Computed values

compound	symmetry	functional	result
YRuPd2B	P4/mmm, No. 123	r2SCAN	N(EF) 0.13 per eV per atom
CdTcO4Cl	C2/m, No. 12	r2SCAN	me* 4.60 m_0